Computed values

| compound | space group | method | calculated band gap [eV] |
|---|---|---|---|
| Sr3Ga2O5Cl2 | P212121, orthorhombic | HSE06 | 5.2 |
| Nb4Au2CN | P-3m1, trigonal | r²SCAN | 0.0 |
| Fe13Si3 | Amm2, orthorhombic | r²SCAN | 0.0 |
| Tl2GeAs2S6 | P-3, trigonal | HSE06 | 1.3 |
| Li2BiS3 | P-1, triclinic | HSE06 | 2.0 |
| K2NaBO3 | C2, monoclinic | HSE06 | 4.6 |
| Ac4RhO7 | C2/m, monoclinic | HSE06 | 1.0 |
| Rb3Tl3CaCl8 | R-3m | HSE06 | 4.8 |